DFT (r2SCAN) run on MgO in Fm-3m, Cr on Mg's site, neutral, 4 unpaired electrons finished: Cr off-site displacement Δr = 0.00 Å